Relaxed structures from a DFT study of an adlayer of MeCp on Al-terminated D023-ZrAl3(110)

They can include metastable forms and reference structures, such as a clean host or a free molecule. Learned potentials proposed many of the starting structures, and made any amorphous part.

A slab (Al110C24H28Zr30), relaxed in rev-vdW-DF2 with the first 80 atoms held:
192
Lattice="16.5987 0 0 -7.5872 14.7631 0 0 0 27.5" pbc="T T F"
Al 8.299 0 6
Al 15.389 0.738 6
Al 5.881 1.476 6
Al 12.971 2.215 6
Al 3.462 2.953 6
Al 10.552 3.691 6
Al 1.044 4.429 6
Al 8.134 5.167 6
Al -1.375 5.905 6
Al 5.715 6.643 6
Al -3.794 7.382 6
Al 3.296 8.12 6
Al 10.386 8.858 6
Al 0.878 9.596 6
Al 7.968 10.334 6
Al -1.541 11.072 6
Al 5.549 11.81 6
Al -3.959 12.549 6
Al 3.131 13.287 6
Al -6.378 14.025 6
Al 3.546 0.37 7.417
Zr 10.692 1.2 7.417
Zr 1.07 1.753 7.417
Al 8.216 2.583 7.417
Al -1.292 3.323 7.417
Zr 5.854 4.153 7.417
Zr 12.831 4.705 7.417
Al 3.379 5.535 7.417
Al 10.47 6.275 7.417
Zr 1.017 7.105 7.417
Zr 7.994 7.658 7.417
Al -1.458 8.488 7.417
Al 5.633 9.228 7.417
Zr -3.82 10.058 7.417
Zr 3.157 10.611 7.417
Al 10.303 11.441 7.417
Al 0.796 12.181 7.417
Zr 7.942 13.011 7.417
Zr -1.68 13.563 7.417
Al 5.466 14.393 7.417
Al 8.299 0 8.834
Al 15.389 0.738 8.834
Al 5.881 1.476 8.834
Al 12.971 2.215 8.834
Al 3.462 2.953 8.834
Al 10.552 3.691 8.834
Al 1.044 4.429 8.834
Al 8.134 5.167 8.834
Al -1.375 5.905 8.834
Al 5.715 6.643 8.834
Al -3.794 7.382 8.834
Al 3.296 8.12 8.834
Al 10.386 8.858 8.834
Al 0.878 9.596 8.834
Al 7.968 10.334 8.834
Al -1.541 11.072 8.834
Al 5.549 11.81 8.834
Al -3.959 12.549 8.834
Al 3.131 13.287 8.834
Al -6.378 14.025 8.834
Zr 3.488 0.276 10.25
Al 10.634 1.106 10.25
Al 1.127 1.846 10.25
Zr 8.273 2.676 10.25
Zr -1.349 3.229 10.25
Al 5.797 4.059 10.25
Al 12.889 4.799 10.25
Zr 3.436 5.629 10.25
Zr 10.413 6.182 10.25
Al 0.96 7.012 10.25
Al 8.051 7.752 10.25
Zr -1.401 8.582 10.25
Zr 5.576 9.134 10.25
Al -3.877 9.964 10.25
Al 3.214 10.704 10.25
Zr 10.36 11.534 10.25
Zr 0.738 12.087 10.25
Al 7.885 12.917 10.25
Al -1.623 13.657 10.25
Zr 5.523 14.487 10.25
Al 8.298 0 11.576
Al 5.876 1.475 11.585
Al 3.462 2.951 11.588
Al 1.045 4.427 11.577
Al -1.374 5.898 11.57
Al 12.801 7.382 11.578
Al 10.385 8.856 11.573
Al 7.969 10.334 11.574
Al 5.552 11.809 11.577
Al 3.126 13.286 11.57
Al 15.376 0.747 11.711
Al 12.974 2.212 11.706
Al 10.536 3.702 11.72
Al 8.148 5.156 11.718
Al 5.707 6.646 11.703
Al 3.309 8.113 11.699
Al 0.87 9.599 11.707
Al -1.532 11.067 11.707
Al -3.967 12.555 11.7
Al -6.371 14.022 11.702
Zr 10.675 1.189 13.042
Zr 12.835 4.721 13.048
Zr 1.022 7.091 13.04
Zr 8.008 7.67 13.04
Zr -3.824 10.054 13.037
Zr 3.162 10.616 13.045
Zr 7.932 13.004 13.043
Zr -1.68 13.562 13.047
Zr 1.067 1.76 13.052
Zr 5.847 4.135 13.051
Al 3.481 0.267 13.341
Al 8.252 2.644 13.382
Al -1.375 3.206 13.404
Al 3.453 5.636 13.366
Al 10.429 6.209 13.391
Al -1.369 8.632 13.448
Al 5.568 9.106 13.409
Al 10.377 11.565 13.42
Al 0.718 12.048 13.4
Al 5.546 14.539 13.464
Al 5.872 1.463 14.231
Al 3.452 2.944 14.235
Al 1.047 4.433 14.21
Al -1.369 5.927 14.195
Al -3.776 7.397 14.216
Al 10.393 8.873 14.207
Al 7.965 10.347 14.205
Al 5.549 11.817 14.21
Al 3.141 13.281 14.198
Al 0.71 14.75 14.211
Al 10.513 3.71 14.521
Al 8.162 5.143 14.516
Al 5.788 6.588 14.637
Al 3.284 8.133 14.601
Al -3.922 12.537 14.616
Al -6.413 14.055 14.614
Al 15.428 0.725 14.672
Al 12.883 2.27 14.67
Al 0.934 9.552 14.659
Al -1.582 11.105 14.669
H -0.474 3.486 16.652
C 3.875 7.636 16.689
H 8.272 7.59 16.743
H 0.582 12.934 16.702
C -4.397 13.159 16.729
C -5.645 13.931 16.726
H -2.043 4.322 16.846
C 5.091 6.804 16.765
H 9.215 10.074 16.823
H 2.018 11.882 16.821
H 1.927 0.251 16.864
C 15.049 0.877 16.887
C 13.031 1.984 16.919
C 14.442 2.173 16.942
H 2.891 7.214 16.914
C 0.555 9.483 16.922
C -1.299 10.844 16.885
C 0.132 10.842 16.946
H -3.423 13.631 16.879
H 11.786 0.107 17.009
C 12.775 0.563 17.013
H 5.056 5.729 16.963
H -0.621 7.562 17.002
C -0.623 8.65 17.007
C 4.287 8.957 17.05
H -2.771 9.128 16.979
C -1.736 9.465 16.997
H 6.53 13.581 16.993
C 6.396 14.662 17.006
H 3.645 9.837 17.081
C -4.744 11.841 17.148
C -6.672 13.036 17.139
H 16.085 0.719 17.197
H 12.319 2.772 17.173
C -1.444 3.459 17.174
C 6.159 7.647 17.187
H 1.56 9.166 17.205
H -1.883 11.716 17.191
C 0.991 12.034 17.188
C 5.664 8.967 17.282
H -4.05 11.01 17.267
H 8.872 13.285 17.252
C 10.467 11.754 17.353
C 7.557 7.225 17.502
H 6.264 9.849 17.508
H 7.652 6.131 17.552
C 9.697 10.525 17.713
H 10.348 9.755 18.153
H -1.239 3.582 18.253
H 1.047 12.24 18.271
H 8.895 10.75 18.433
H 7.868 7.642 18.473

A slab (Al110C30H35Zr30), relaxed in rev-vdW-DF2 with the first 80 atoms held:
205
Lattice="16.5987 0 0 -7.5872 14.7631 0 0 0 27.5" pbc="T T F"
Al 8.299 0 6
Al 15.389 0.738 6
Al 5.881 1.476 6
Al 12.971 2.215 6
Al 3.462 2.953 6
Al 10.552 3.691 6
Al 1.044 4.429 6
Al 8.134 5.167 6
Al -1.375 5.905 6
Al 5.715 6.643 6
Al -3.794 7.382 6
Al 3.296 8.12 6
Al 10.386 8.858 6
Al 0.878 9.596 6
Al 7.968 10.334 6
Al -1.541 11.072 6
Al 5.549 11.81 6
Al -3.959 12.549 6
Al 3.131 13.287 6
Al -6.378 14.025 6
Al 3.546 0.37 7.417
Zr 10.692 1.2 7.417
Zr 1.07 1.753 7.417
Al 8.216 2.583 7.417
Al -1.292 3.323 7.417
Zr 5.854 4.153 7.417
Zr 12.831 4.705 7.417
Al 3.379 5.535 7.417
Al 10.47 6.275 7.417
Zr 1.017 7.105 7.417
Zr 7.994 7.658 7.417
Al -1.458 8.488 7.417
Al 5.633 9.228 7.417
Zr -3.82 10.058 7.417
Zr 3.157 10.611 7.417
Al 10.303 11.441 7.417
Al 0.796 12.181 7.417
Zr 7.942 13.011 7.417
Zr -1.68 13.563 7.417
Al 5.466 14.393 7.417
Al 8.299 0 8.834
Al 15.389 0.738 8.834
Al 5.881 1.476 8.834
Al 12.971 2.215 8.834
Al 3.462 2.953 8.834
Al 10.552 3.691 8.834
Al 1.044 4.429 8.834
Al 8.134 5.167 8.834
Al -1.375 5.905 8.834
Al 5.715 6.643 8.834
Al -3.794 7.382 8.834
Al 3.296 8.12 8.834
Al 10.386 8.858 8.834
Al 0.878 9.596 8.834
Al 7.968 10.334 8.834
Al -1.541 11.072 8.834
Al 5.549 11.81 8.834
Al -3.959 12.549 8.834
Al 3.131 13.287 8.834
Al -6.378 14.025 8.834
Zr 3.488 0.276 10.25
Al 10.634 1.106 10.25
Al 1.127 1.846 10.25
Zr 8.273 2.676 10.25
Zr -1.349 3.229 10.25
Al 5.797 4.059 10.25
Al 12.889 4.799 10.25
Zr 3.436 5.629 10.25
Zr 10.413 6.182 10.25
Al 0.96 7.012 10.25
Al 8.051 7.752 10.25
Zr -1.401 8.582 10.25
Zr 5.576 9.134 10.25
Al -3.877 9.964 10.25
Al 3.214 10.704 10.25
Zr 10.36 11.534 10.25
Zr 0.738 12.087 10.25
Al 7.885 12.917 10.25
Al -1.623 13.657 10.25
Zr 5.523 14.487 10.25
Al 8.299 0.002 11.587
Al 5.885 1.478 11.572
Al 3.46 2.962 11.583
Al 1.042 4.429 11.587
Al -1.375 5.899 11.576
Al -3.791 7.38 11.572
Al 10.385 8.862 11.573
Al 7.977 10.335 11.584
Al 5.552 11.808 11.569
Al 3.122 13.286 11.574
Al 15.384 0.743 11.701
Al 12.979 2.209 11.704
Al 10.542 3.694 11.704
Al 8.139 5.164 11.7
Al 5.704 6.651 11.707
Al 3.303 8.116 11.7
Al 0.868 9.602 11.702
Al -1.531 11.067 11.702
Al -3.965 12.553 11.7
Al -6.367 14.018 11.702
Zr 10.688 1.191 13.043
Zr 1.078 1.76 13.037
Zr 5.849 4.147 13.044
Zr 12.838 4.712 13.038
Zr 1.012 7.095 13.047
Zr 8.001 7.667 13.046
Zr -3.827 10.048 13.042
Zr 3.161 10.622 13.047
Zr 7.94 13.002 13.039
Zr -1.672 13.571 13.049
Al 8.279 2.686 13.348
Al 3.439 5.632 13.349
Al 10.362 11.538 13.341
Al 0.736 12.083 13.346
Al 3.468 0.241 13.45
Al -1.356 3.215 13.354
Al -1.39 8.604 13.422
Al 5.556 9.103 13.444
Al 10.393 6.141 13.451
Al 5.557 14.538 13.48
Al 8.304 0.004 14.23
Al 5.876 1.48 14.203
Al 3.463 2.943 14.225
Al 1.042 4.42 14.23
Al -1.38 5.901 14.21
Al 12.797 7.376 14.202
Al 10.388 8.853 14.205
Al 7.96 10.335 14.225
Al 5.556 11.823 14.196
Al 3.144 13.288 14.207
Al 15.453 0.739 14.629
Al 12.944 2.262 14.646
Al 10.575 3.644 14.628
Al 8.087 5.193 14.624
Al 5.737 6.608 14.63
Al 3.238 8.136 14.614
Al 0.909 9.577 14.608
Al -1.575 11.098 14.61
Al -3.922 12.51 14.616
Al -6.419 14.023 14.62
H -1.409 3.131 16.6
H 10.873 0.311 16.675
C 14.634 2.205 16.738
H 7.85 3.303 16.659
C 10.062 3.749 16.749
C 8.644 4.046 16.729
H 2.924 6.498 16.732
C 5.163 6.807 16.738
C 3.759 7.199 16.739
C 0.43 10.207 16.721
C -0.828 10.959 16.721
H -5.326 11.461 16.699
C -5.077 12.522 16.732
C -6.055 13.6 16.736
H 5.471 0.701 16.845
H 9.691 8.091 16.815
H 5.071 11.163 16.825
C 15.193 0.901 16.858
C 13.221 2.09 16.889
H -2.327 6.957 16.852
H 1.393 10.704 16.857
H -0.846 12.041 16.869
H 10.417 2.747 16.998
C 8.491 5.416 17.027
H 5.445 5.785 17.01
H 9.498 13.403 16.988
C 2.253 0.022 17.136
H -0.352 0.724 17.071
H 12.58 2.94 17.125
C 10.721 4.973 17.145
C 5.901 7.984 17.13
C 3.706 8.57 17.066
C 0.111 8.886 17.148
C -3.826 13.086 17.058
C 14.113 0.003 17.187
C 12.923 0.71 17.221
H 1.825 1.02 17.233
H 7.543 5.918 17.206
H 6.986 8.051 17.215
H 2.802 9.154 17.219
C -1.838 10.049 17.15
H -2.902 12.535 17.221
H 11.799 5.104 17.251
C 9.783 5.986 17.283
H 0.817 8.063 17.262
C 5.032 9.055 17.288
H -2.899 10.28 17.263
H 6.627 13.692 17.339
C -3.987 14.487 17.294
C -1.276 8.778 17.366
C 11.565 0.17 17.526
C 4.704 0.668 17.642
C 10.038 7.418 17.623
C 5.385 10.467 17.627
C -2.017 7.536 17.745
H 4.021 13.857 17.748
H 4.327 1.691 17.789
H 11.11 7.607 17.78
H 6.468 10.586 17.77
H -2.93 7.772 18.312
H 11.116 0.678 18.397
H -1.393 6.869 18.36
H 9.501 7.719 18.538
H 4.878 10.799 18.548
H 5.223 0.359 18.564

A slab (Al110C30H35Zr30), relaxed in rev-vdW-DF2 with the first 80 atoms held:
205
Lattice="16.5987 0 0 -7.5872 14.7631 0 0 0 27.5" pbc="T T F"
Al 8.299 0 6
Al 15.389 0.738 6
Al 5.881 1.476 6
Al 12.971 2.215 6
Al 3.462 2.953 6
Al 10.552 3.691 6
Al 1.044 4.429 6
Al 8.134 5.167 6
Al -1.375 5.905 6
Al 5.715 6.643 6
Al -3.794 7.382 6
Al 3.296 8.12 6
Al 10.386 8.858 6
Al 0.878 9.596 6
Al 7.968 10.334 6
Al -1.541 11.072 6
Al 5.549 11.81 6
Al -3.959 12.549 6
Al 3.131 13.287 6
Al -6.378 14.025 6
Al 3.546 0.37 7.417
Zr 10.692 1.2 7.417
Zr 1.07 1.753 7.417
Al 8.216 2.583 7.417
Al -1.292 3.323 7.417
Zr 5.854 4.153 7.417
Zr 12.831 4.705 7.417
Al 3.379 5.535 7.417
Al 10.47 6.275 7.417
Zr 1.017 7.105 7.417
Zr 7.994 7.658 7.417
Al -1.458 8.488 7.417
Al 5.633 9.228 7.417
Zr -3.82 10.058 7.417
Zr 3.157 10.611 7.417
Al 10.303 11.441 7.417
Al 0.796 12.181 7.417
Zr 7.942 13.011 7.417
Zr -1.68 13.563 7.417
Al 5.466 14.393 7.417
Al 8.299 0 8.834
Al 15.389 0.738 8.834
Al 5.881 1.476 8.834
Al 12.971 2.215 8.834
Al 3.462 2.953 8.834
Al 10.552 3.691 8.834
Al 1.044 4.429 8.834
Al 8.134 5.167 8.834
Al -1.375 5.905 8.834
Al 5.715 6.643 8.834
Al -3.794 7.382 8.834
Al 3.296 8.12 8.834
Al 10.386 8.858 8.834
Al 0.878 9.596 8.834
Al 7.968 10.334 8.834
Al -1.541 11.072 8.834
Al 5.549 11.81 8.834
Al -3.959 12.549 8.834
Al 3.131 13.287 8.834
Al -6.378 14.025 8.834
Zr 3.488 0.276 10.25
Al 10.634 1.106 10.25
Al 1.127 1.846 10.25
Zr 8.273 2.676 10.25
Zr -1.349 3.229 10.25
Al 5.797 4.059 10.25
Al 12.889 4.799 10.25
Zr 3.436 5.629 10.25
Zr 10.413 6.182 10.25
Al 0.96 7.012 10.25
Al 8.051 7.752 10.25
Zr -1.401 8.582 10.25
Zr 5.576 9.134 10.25
Al -3.877 9.964 10.25
Al 3.214 10.704 10.25
Zr 10.36 11.534 10.25
Zr 0.738 12.087 10.25
Al 7.885 12.917 10.25
Al -1.623 13.657 10.25
Zr 5.523 14.487 10.25
Al 8.3 0.001 11.591
Al 5.88 1.477 11.574
Al 3.462 2.953 11.58
Al 1.051 4.429 11.581
Al -1.376 5.905 11.567
Al -3.791 7.38 11.574
Al 10.387 8.857 11.567
Al 7.964 10.334 11.574
Al 5.548 11.819 11.569
Al 3.129 13.287 11.575
Al 15.382 0.743 11.706
Al 12.979 2.21 11.703
Al 10.542 3.695 11.706
Al 8.139 5.163 11.701
Al 5.705 6.651 11.704
Al 3.303 8.115 11.699
Al 0.869 9.602 11.7
Al -1.531 11.068 11.701
Al -3.965 12.554 11.708
Al -6.369 14.019 11.707
Zr 10.692 1.192 13.048
Zr 1.079 1.755 13.046
Zr 5.848 4.148 13.045
Zr 12.838 4.717 13.036
Zr 1.011 7.094 13.043
Zr 8.003 7.668 13.044
Zr -3.826 10.045 13.036
Zr 3.161 10.62 13.047
Zr 7.936 13.002 13.039
Zr -1.673 13.568 13.052
Al 3.437 5.637 13.342
Al 0.733 12.08 13.348
Al 3.48 0.252 13.389
Al 8.284 2.691 13.354
Al -1.366 3.187 13.439
Al -1.39 8.603 13.415
Al 5.56 9.1 13.432
Al 5.533 14.504 13.372
Al 10.39 6.138 13.462
Al 10.389 11.582 13.457
Al 8.305 0.005 14.238
Al 5.887 1.482 14.205
Al 3.457 2.959 14.215
Al 1.032 4.424 14.22
Al -1.378 5.895 14.192
Al 12.796 7.378 14.205
Al 10.391 8.864 14.191
Al 7.977 10.333 14.204
Al 5.563 11.804 14.194
Al 3.128 13.281 14.209
Al 15.405 0.684 14.646
Al 12.947 2.256 14.629
Al 10.579 3.637 14.637
Al 8.079 5.192 14.632
Al 5.733 6.609 14.622
Al 3.242 8.139 14.609
Al 0.914 9.577 14.605
Al -1.569 11.093 14.611
Al -3.907 12.516 14.655
Al -6.404 14.069 14.657
H 7.908 3.169 16.638
H 5.117 13.939 16.566
H 3.325 1.192 16.654
C 8.662 3.95 16.735
C 5.103 6.821 16.726
C 3.729 7.324 16.733
C 0.409 10.258 16.727
C -0.907 10.903 16.726
H 4.766 0.148 16.819
C 15.001 0.825 16.816
C 10.087 3.733 16.774
H 2.85 6.68 16.773
H -2.068 6.79 16.799
H 9.517 8.051 16.764
H 1.338 10.822 16.83
H 5.428 11.153 16.844
H 11.523 0.461 16.916
C 13.588 1.114 16.893
H -1.012 11.973 16.927
C -4.257 12.513 16.916
C -6.13 13.848 16.88
C -4.702 13.865 16.931
C -0.901 2.084 16.987
H 0.181 2.213 16.981
C 13.454 2.524 16.961
H 10.493 2.75 17.022
C 14.764 3.104 17.04
C 8.427 5.317 16.995
H 5.307 5.776 16.976
H -5.412 10.575 17.015
C -5.424 11.664 17.017
H 9.016 12.119 16.993
C 10.05 12.465 17.004
H -1.62 4.17 17.076
C 5.928 7.927 17.131
C 3.79 8.688 17.096
C 0.201 8.911 17.125
C -1.84 9.903 17.143
H 7.797 14.608 17.108
C 12.532 0.092 17.155
C 3.732 0.304 17.164
H 12.528 3.044 17.194
C 10.678 4.996 17.158
H 7.448 5.753 17.185
H 7.014 7.908 17.218
H 0.974 8.152 17.244
H 2.938 9.351 17.236
H -2.916 10.043 17.248
H -3.243 12.23 17.198
H -6.721 14.713 17.18
H 11.747 5.185 17.273
C 9.688 5.959 17.268
C -1.178 8.685 17.341
C 5.144 9.064 17.312
C 9.872 7.405 17.591
C -1.81 7.38 17.701
C 5.618 10.436 17.665
H 10.931 7.64 17.769
H 6.698 10.447 17.872
H 3.767 0.532 18.244
H 4.962 14.569 18.221
H -1.137 6.761 18.313
H -2.745 7.529 18.263
H 9.304 7.697 18.491
H 5.095 10.828 18.553

A slab (Al110C30H35Zr30), relaxed in rev-vdW-DF2 with the first 80 atoms held:
205
Lattice="16.5987 0 0 -7.5872 14.7631 0 0 0 27.5" pbc="T T F"
Al 8.299 0 6
Al 15.389 0.738 6
Al 5.881 1.476 6
Al 12.971 2.215 6
Al 3.462 2.953 6
Al 10.552 3.691 6
Al 1.044 4.429 6
Al 8.134 5.167 6
Al -1.375 5.905 6
Al 5.715 6.643 6
Al -3.794 7.382 6
Al 3.296 8.12 6
Al 10.386 8.858 6
Al 0.878 9.596 6
Al 7.968 10.334 6
Al -1.541 11.072 6
Al 5.549 11.81 6
Al -3.959 12.549 6
Al 3.131 13.287 6
Al -6.378 14.025 6
Al 3.546 0.37 7.417
Zr 10.692 1.2 7.417
Zr 1.07 1.753 7.417
Al 8.216 2.583 7.417
Al -1.292 3.323 7.417
Zr 5.854 4.153 7.417
Zr 12.831 4.705 7.417
Al 3.379 5.535 7.417
Al 10.47 6.275 7.417
Zr 1.017 7.105 7.417
Zr 7.994 7.658 7.417
Al -1.458 8.488 7.417
Al 5.633 9.228 7.417
Zr -3.82 10.058 7.417
Zr 3.157 10.611 7.417
Al 10.303 11.441 7.417
Al 0.796 12.181 7.417
Zr 7.942 13.011 7.417
Zr -1.68 13.563 7.417
Al 5.466 14.393 7.417
Al 8.299 0 8.834
Al 15.389 0.738 8.834
Al 5.881 1.476 8.834
Al 12.971 2.215 8.834
Al 3.462 2.953 8.834
Al 10.552 3.691 8.834
Al 1.044 4.429 8.834
Al 8.134 5.167 8.834
Al -1.375 5.905 8.834
Al 5.715 6.643 8.834
Al -3.794 7.382 8.834
Al 3.296 8.12 8.834
Al 10.386 8.858 8.834
Al 0.878 9.596 8.834
Al 7.968 10.334 8.834
Al -1.541 11.072 8.834
Al 5.549 11.81 8.834
Al -3.959 12.549 8.834
Al 3.131 13.287 8.834
Al -6.378 14.025 8.834
Zr 3.488 0.276 10.25
Al 10.634 1.106 10.25
Al 1.127 1.846 10.25
Zr 8.273 2.676 10.25
Zr -1.349 3.229 10.25
Al 5.797 4.059 10.25
Al 12.889 4.799 10.25
Zr 3.436 5.629 10.25
Zr 10.413 6.182 10.25
Al 0.96 7.012 10.25
Al 8.051 7.752 10.25
Zr -1.401 8.582 10.25
Zr 5.576 9.134 10.25
Al -3.877 9.964 10.25
Al 3.214 10.704 10.25
Zr 10.36 11.534 10.25
Zr 0.738 12.087 10.25
Al 7.885 12.917 10.25
Al -1.623 13.657 10.25
Zr 5.523 14.487 10.25
Al 8.3 0.002 11.59
Al 5.885 1.478 11.571
Al 3.461 2.961 11.58
Al 1.043 4.429 11.584
Al -1.374 5.898 11.577
Al -3.791 7.381 11.569
Al 10.384 8.862 11.574
Al 7.978 10.335 11.585
Al 5.551 11.81 11.568
Al 3.119 13.286 11.586
Al 15.383 0.743 11.705
Al 12.98 2.212 11.701
Al 10.543 3.693 11.701
Al 8.141 5.164 11.701
Al 5.704 6.648 11.706
Al 3.302 8.115 11.702
Al 0.868 9.604 11.704
Al -1.532 11.068 11.701
Al -3.966 12.554 11.7
Al -6.368 14.018 11.704
Zr 10.694 1.192 13.044
Zr 1.079 1.762 13.035
Zr 5.851 4.14 13.034
Zr 12.835 4.718 13.029
Zr 1.008 7.095 13.04
Zr -3.83 10.05 13.044
Zr 7.939 13.003 13.05
Zr -1.67 13.571 13.049
Zr 7.995 7.665 13.053
Zr 3.161 10.619 13.053
Al -1.35 3.226 13.333
Al 3.432 5.622 13.325
Al 10.36 11.542 13.348
Al 0.741 12.085 13.348
Al 3.473 0.247 13.436
Al 8.284 2.687 13.352
Al -1.393 8.605 13.421
Al 10.387 6.139 13.459
Al 5.543 9.083 13.483
Al 5.563 14.543 13.498
Al 8.311 0.005 14.236
Al 5.883 1.48 14.201
Al 3.467 2.945 14.221
Al 1.04 4.423 14.226
Al -1.385 5.905 14.212
Al 12.791 7.377 14.197
Al 10.384 8.853 14.206
Al 7.953 10.329 14.224
Al 5.551 11.814 14.192
Al 3.151 13.295 14.229
Al 15.462 0.751 14.644
Al 12.963 2.282 14.628
Al 10.574 3.64 14.625
Al 8.09 5.189 14.632
Al 5.717 6.571 14.631
Al 3.226 8.115 14.626
Al 0.906 9.575 14.612
Al -1.576 11.101 14.606
Al -3.919 12.517 14.612
Al -6.412 14.036 14.622
H -1.233 3.156 16.528
H 7.977 3.114 16.634
H 2.9 6.195 16.616
C 14.752 2.273 16.704
C 8.717 3.907 16.735
C 5.118 6.586 16.745
C 3.71 6.918 16.711
C 0.427 10.127 16.724
C -0.766 10.979 16.722
C -4.946 12.58 16.737
H 6.918 12.835 16.733
C -5.986 13.607 16.731
C 13.333 2.255 16.833
C 10.144 3.717 16.778
H -2.694 7.19 16.825
H 9.461 8.026 16.764
H 4.884 10.914 16.808
H -5.146 11.508 16.753
H -0.707 12.064 16.832
H 5.427 0.931 16.866
C 15.226 0.947 16.902
H 1.419 10.546 16.91
H 10.581 2.744 17.013
H 12.75 3.155 17.027
C 8.456 5.275 16.98
H 5.443 5.564 16.958
C 3.59 8.289 17.024
H 9.58 13.353 16.988
C 2.253 0.064 17.13
H -0.334 0.703 17.118
C 10.713 4.994 17.15
C -0.009 8.833 17.149
C -1.851 10.158 17.131
C -3.734 13.216 17.086
C 12.961 0.913 17.218
H 1.774 1.04 17.218
H 7.474 5.695 17.183
C 5.805 7.785 17.166
H 2.656 8.819 17.198
H -2.887 10.477 17.247
H -2.773 12.727 17.233
C 14.095 0.12 17.265
H 11.777 5.201 17.27
C 9.706 5.939 17.254
H 6.883 7.89 17.286
H 0.623 7.951 17.256
C 4.891 8.82 17.3
C -3.972 14.604 17.304
H 11.942 0.566 17.392
C -1.396 8.84 17.351
C 9.855 7.388 17.579
C 5.182 10.243 17.635
C 6.583 13.434 17.602
C 4.659 0.849 17.659
C -2.247 7.667 17.72
H 10.911 7.655 17.735
H 4.221 1.847 17.803
H 6.253 10.399 17.826
H 5.603 13.052 17.916
H -1.661 6.893 18.238
H -3.079 7.966 18.377
H 7.299 13.246 18.42
H 9.298 7.657 18.492
H 4.624 10.572 18.528
H 5.191 0.571 18.583
